## Ca2Pt3Si5 [Ibam]
r2SCAN results
shortest Pt–Si distance: 2.38 Å
shortest Ca–Si distance: 3.01 Å

## orthorhombic Sc5Si2Se2 [Cmce, orthorhombic]
r2SCAN results
first-neighbor distance r(Si–Si): 2.55 Å
shortest Sc–Si distance: 2.75 Å
shortest Sc–Se distance: 2.79 Å

## rhombohedral KTlB2Cl8 [R-3, rhombohedral]
r²SCAN+rVV10 results
shortest B–Cl distance: 1.85 Å
shortest K–Cl distance: 3.17 Å
shortest Tl–Cl distance: 3.31 Å

## cubic cesium sodium yttrium iodide (Cs2NaYI6) [Fm-3m, cubic]
r²SCAN+rVV10 results
shortest Y–I distance: 2.99 Å
shortest Na–I distance: 3.06 Å
shortest Cs–I distance: 4.28 Å

## cubic Pt2CuZn intermetallic [Fm-3m, cubic]
r2SCAN results
shortest Pt–Cu distance: 2.61 Å
shortest Pt–Zn distance: 2.61 Å

## BaSrSn [Pnma]
r2SCAN results
shortest Ba–Sn distance: 3.44 Å
shortest Sr–Sn distance: 3.48 Å

## orthorhombic barium iridium boride (BaIrB) [Cmce, orthorhombic]
r2SCAN results
shortest Ir–B distance: 2.08 Å
shortest Ba–B distance: 3.29 Å

## triclinic C18H12AuS12 [P-1, triclinic]
r²SCAN+rVV10 results
shortest C–H distance: 1.09 Å
first-neighbor distance r(C–C): 1.34 Å
shortest C–S distance: 1.73 Å
shortest Au–S distance: 2.36 Å

## monoclinic zirconium tin selenide (Zr3Sn2Se8) [C2/m, monoclinic]
r²SCAN+rVV10 results
shortest Zr–Se distance: 2.60 Å
shortest Sn–Se distance: 2.88 Å

## Tl2PbInBr6 [R3]
r²SCAN+rVV10 results
shortest In–Br distance: 2.83 Å
shortest Pb–Br distance: 2.97 Å
shortest Tl–Br distance: 3.32 Å

## cubic TiTaNbW intermetallic [F-43m, cubic]
r2SCAN results
shortest Ta–W distance: 2.81 Å
shortest Ti–Nb distance: 2.81 Å
shortest Ti–Ta distance: 2.81 Å

## hexagonal niobium gallium tin carbide (Nb4GaSnC2) [P-6m2, hexagonal]
r2SCAN results
shortest Nb–C distance: 2.19 Å
shortest Nb–Ga distance: 2.82 Å
shortest Nb–Sn distance: 2.98 Å

## CaAuScSe3 [P21/m]
r2SCAN results
shortest Au–Se distance: 2.61 Å
shortest Sc–Se distance: 2.74 Å
shortest Ca–Se distance: 2.97 Å

## orthorhombic ZrV2Mo intermetallic [Immm, orthorhombic]
r2SCAN results
shortest V–Mo distance: 2.59 Å
shortest Zr–Mo distance: 2.84 Å

## trigonal ordered Rb1.5K0.5WS4 [P-3m1, trigonal]
r²SCAN+rVV10 results
shortest W–S distance: 2.16 Å
shortest K–S distance: 2.98 Å
shortest Rb–S distance: 3.26 Å

## C10H8Cl2Fe [C2/c]
r²SCAN+rVV10 results
shortest C–H distance: 1.08 Å
first-neighbor distance r(C–C): 1.42 Å
shortest C–Cl distance: 1.73 Å
shortest Fe–C distance: 2.02 Å